Calculated properties

Crystal  Space group  Case  Functional  Remark  Result
BaCa2Mg2Sn2  R-3m  -  HISS  -  electronic density of states near the Fermi level (within about 0.2 eV) 0.178 states/eV per atom
ScMo5  C2/m  -  MACE-MPA-0 (machine-learned potential)  -  formation enthalpy 0.01 eV per atom
PrAgPb  P63mc  -  MS1  not the ground state  electronic density of states near the Fermi level (within about 0.2 eV) 2.268 states/eV per atom; spin polarization near the Fermi level 82.63 %; largest on-site spin moment 2.187 Bohr magnetons
Sc6IrCo5  Cmmm  (010) surface, 13.1 Å film  vdW-DF-cx  -  theoretical energy gap 0.00 eV